First-principles data

When AgCuSb [F-43m] (-3% biaxial strain in the (001) plane) is calculated with DFT-PBEsol (remark: without LO-TO splitting), the highest zone-center phonon is 198 cm⁻¹. In experiments on unstrained NaGaO2 (β-NaFeO2 type, Pna21), the density is 3.91 g/cm³. We ran DFT (r2SCAN) on NaGaO2 [R-3m] (+3% biaxial strain in the (0001) plane) and found that its lattice constant a is 3.067 Å, its lattice constant c is 15.73 Å, its density is 4.851 g/cm³, its mean distance to the nearest neighbour is 2.131 Å, its shortest distance from Na to its first shell of neighbours is 2.380 Å and its longest distance from Na to its first shell of neighbours is 2.380 Å.